DFT results

Compound & Symmetry & System & Functional & Remark & Result \\
\hline
In$_2$TeS & Ima2 & - & PET-OMat-S (machine-learned potential) & - & lowest optical phonon at the zone centre (negative if imaginary) -33.16 cm⁻¹ \\
TiNi$_2$Ga & P4/mmm & with the lattice vectors of TiNi$_2$Al & BEEF-vdW & - & lowest optical phonon at the zone centre (negative if imaginary) 138.6 cm⁻¹ \\
BiGaCl$_6$ & R$\bar{3}$ & - & PET-OMat-S+D3(BJ) (machine-learned potential) & - & lowest optical phonon at the zone centre (negative if imaginary) 62.16 cm⁻¹ \\
C$_{10}$H$_{16}$N$_2$O$_2$ & P$\bar{1}$ & - & r²SCAN+D3(BJ) & doubtful & lowest optical phonon at the zone centre (negative if imaginary) 73.21 cm⁻¹ \\
CaIn2Pb & P4/mmm & - & HSE06 & - & lowest optical phonon at the zone centre (negative if imaginary) 50.56 cm⁻¹ \\
VZn & P4/nmm & - & MACE-MPA-0 (machine-learned potential) & - & lowest optical phonon at the zone centre (negative if imaginary) 79.15 cm⁻¹ \\
C3H5N3O4 & Cc & at 1.5 GPa & rVV10 & - & lowest optical phonon at the zone centre (negative if imaginary) 62.15 cm⁻¹ \\
Fe$_7$Al$_2$ & P$\bar{3}$m1 & - & PET-OMat-S (machine-learned potential) & - & lowest optical phonon at the zone centre (negative if imaginary) 132.4 cm⁻¹ \\
TiCoP & F$\bar{4}$3m & - & LDA & - & lowest optical phonon at the zone centre (negative if imaginary) 324.9 cm⁻¹ \\
HfTi$_2$C$_4$ & Immm & - & PBEsol & - & lowest optical phonon at the zone centre (negative if imaginary) 41.99 cm⁻¹ \\
CuSnSb & F$\bar{4}$3m & - & LDA & - & lowest optical phonon at the zone centre (negative if imaginary) 95.07 cm⁻¹ \\
Na2IrBr6 & Fm-3m & - & PBEsol & - & lowest optical phonon at the zone centre (negative if imaginary) -55.52 cm⁻¹ \\
LaCoSn$_6$ & P4/mmm & - & HSE06 & - & lowest optical phonon at the zone centre (negative if imaginary) -46.28 cm⁻¹ \\
RbFeF6 & R-3m & - & PET-OMat-S (machine-learned potential) & - & lowest optical phonon at the zone centre (negative if imaginary) -797.1 cm⁻¹ \\
LuIrAl & P$\bar{6}$2m & (0001) plane strained biaxially by -2.4% & PBEsol & - & lowest optical phonon at the zone centre (negative if imaginary) 79.02 cm⁻¹ \\
NaAuI$_6$ & P$\bar{1}$ & - & PBEsol & - & lowest optical phonon at the zone centre (negative if imaginary) 21.63 cm⁻¹ \\
AgIn$_2$Bi & R3m & - & SevenNet-0 (machine-learned potential) & - & lowest optical phonon at the zone centre (negative if imaginary) 42.10 cm⁻¹ \\
K2LaNb5O15 & P4/mbm & -2.4% biaxial strain in the (001) plane & r2SCAN & - & lowest optical phonon at the zone centre (negative if imaginary) -251.4 cm⁻¹; mean electronic relative permittivity 5.421; long-wavelength refractive index (mean over directions) 2.328; birefringence (extraordinary less ordinary index) 0.070 \\
Sc$_5$C$_3$N & P6$_3$mc & - & PBEsol & - & lowest optical phonon at the zone centre (negative if imaginary) 36.97 cm⁻¹ \\
Ag$_3$TeF$_8$ & C222 & - & SevenNet-0 (machine-learned potential) & - & lowest optical phonon at the zone centre (negative if imaginary) -41.88 cm⁻¹ \\
MoNb$_3$CrN$_5$ & Imm2 & - & SevenNet-l3i5 (machine-learned potential) & - & lowest optical phonon at the zone centre (negative if imaginary) -305.7 cm⁻¹ \\
C20H16Cl4Cu4As4 & P-1 & - & HSE06+D3(BJ) & - & lowest optical phonon at the zone centre (negative if imaginary) 26.30 cm⁻¹ \\
C$_9$Cl$_5$N & P$\bar{1}$ & - & SevenNet-0+D3(BJ) (machine-learned potential) & - & lowest optical phonon at the zone centre (negative if imaginary) 21.72 cm⁻¹ \\
FeAu$_2$Ga & Fm$\bar{3}$m & - & PET-OMat-S (machine-learned potential) & not the ground state & lowest optical phonon at the zone centre (negative if imaginary) 81.37 cm⁻¹ \\
SrCd$_3$Al$_2$ & P6/mmm & - & PBEsol & - & lowest optical phonon at the zone centre (negative if imaginary) 40.26 cm⁻¹ \\
ZnIn$_5$ & Cmmm & - & PBEsol & - & lowest optical phonon at the zone centre (negative if imaginary) 29.94 cm⁻¹ \\
ScAgCr$_2$O$_8$ & I$\bar{4}$m2 & - & MACE-MPA-0 (machine-learned potential) & - & lowest optical phonon at the zone centre (negative if imaginary) 66.87 cm⁻¹ \\
NaCu2VTe4 & P-42m & - & MACE-MPA-0 (machine-learned potential) & - & lowest optical phonon at the zone centre (negative if imaginary) 47.02 cm⁻¹ \\
K5PdAgO2 & P4/mmm & - & GAM & - & lowest optical phonon at the zone centre (negative if imaginary) 45.05 cm⁻¹ \\
Sc$_3$As$_2$Se & P$\bar{3}$m1 & - & PET-MAD-S 1.6 (machine-learned potential) & - & lowest optical phonon at the zone centre (negative if imaginary) 108.4 cm⁻¹ \\
Nb4Ni3 & P6/mmm & - & HSE06 & - & lowest optical phonon at the zone centre (negative if imaginary) 111.5 cm⁻¹ \\
Ir$_5$Pd & P4/mmm & - & GAM & - & lowest optical phonon at the zone centre (negative if imaginary) 77.00 cm⁻¹ \\